Simulation summary

| Crystal | Symmetry | Case | Theory | Remark | Result | experiment |
|---|---|---|---|---|---|---|
| SrEuCa2Mg2P2As2 | Cm | 1 + 1 superlattice | mBEEF | - | maximum local spin moment 6.744 μ_B | - |
| NaLiSc2S4 | P3m1 | 1 + 1 superlattice | vdW-DF2 | - | directional harmonic mean hole mass ⟨1/m_h*⟩⁻¹ 0.547 m_e; median energy of optical transitions 4.692 eV | - |
| Ni3HgGa2 | No. 123 | - | DFT (PBEsol) | - | formation energy per atom -0.27 eV per atom | - |
| Ni2Pd2GeSi | No. 123 | 2 + 2 superlattice | DFT (r2SCAN) | - | DOS near E_F (about ±0.4 eV) 0.455 states/eV per atom | - |
| Mg3ZnS4 | P-43m | - | WC | - | median energy of optical transitions 6.508 eV | - |
| Co3Ni3Pt2 | No. 47 | 1 + 1 superlattice | DFT (PBEsol) | - | average bond length from Ni to its 12 closest atoms 2.549 Å | - |
| FeNiGe2 | No. 191 | 2 + 2 superlattice | optB86b-vdW | doubtful: it includes the strain energy of another functional's geometry | formation energy per atom -0.20 eV per atom | - |
| Cs2SnGeI6 | No. 160 | 2 + 2 superlattice | LAK | - | directional harmonic mean hole mass ⟨1/m_h*⟩⁻¹ 0.026 m_e | - |
| gamma'-MoC | P63/mmc | - | PET-OMat-S (machine-learned potential) | - | formation energy per atom -0.12 eV per atom | MoC (phase not stated): formation enthalpy = -8.368 kJ/mol (298 K) |
| Ba2Cu2AsSb | No. 51 | - | DFT (r2SCAN) | - | atomic volume 27.2 A^3/atom | - |
| V2CoIrNi2Si6 | No. 6 | 1 + 1 superlattice | DFT (PBEsol) | - | theoretical electronic band gap 0.17 eV | - |
| Zr3Ta3AlIr | No. 146 | 1 + 1 superlattice | HSE03 | - | theoretical electronic band gap 0.00 eV | - |
| ZrSnS2Se2 | No. 8 | - | HSE06+D3(BJ) | doubtful: it includes the strain energy of another functional's geometry | formation energy per atom -1.04 eV per atom | - |
| MgAuB4 | No. 191 | 2 + 2 superlattice | hybrid DFT (HSE06) | doubtful: it includes the strain energy of another functional's geometry | formation energy per atom 0.29 eV per atom | - |
| Ta4W2TiAl | No. 123 | 2 + 2 superlattice | hybrid DFT (HSE06) | - | atomic volume 17.0 A^3/atom | - |
| MoWFe2Pt4 | No. 123 | 1 + 1 superlattice | DFT (PBEsol) | - | formation energy per atom -0.25 eV per atom | - |
| NbIrSi | No. 216 | - | MS-B86bl | doubtful | directional harmonic mean hole mass ⟨1/m_h*⟩⁻¹ 0.400 m_e | - |
| Co4NiPt | No. 31 | 2 + 2 superlattice | PBEsol+DMFT | - | largest long-lived d-shell local moment in the paramagnetic state 0.938 μ_B; instantaneous d-shell moment (maximum over sites) 1.672 μ_B; mass enhancement factor 2.369 | - |
| hcp ruthenium | - | - | DFT (PBEsol) | - | DOS near E_F (about ±0.4 eV) 0.805 states/eV per atom | - |
| Cu3In | No. 139 | - | vdW-DF3-opt1 | - | DOS near E_F (about ±0.4 eV) 0.282 states/eV per atom | - |
| TaAlSi | No. 11 | 4 + 4 superlattice | PET-OMat-S (machine-learned potential) | - | formation energy per atom -0.26 eV per atom | - |
| La2Y2Mg2AlGa | No. 99 | 1 + 1 superlattice | hybrid DFT (HSE06) | - | DOS near E_F (about ±0.4 eV) 0.537 states/eV per atom | - |
| Ba2CPNIBr | Cm | 1 + 1 superlattice | GW (G0W0@HSE06) | - | theoretical electronic band gap 4.48 eV | - |
| PtSiGe | No. 129 | 1 + 1 superlattice | SCAN | doubtful: it includes the strain energy of another functional's geometry | formation energy per atom -0.55 eV per atom | - |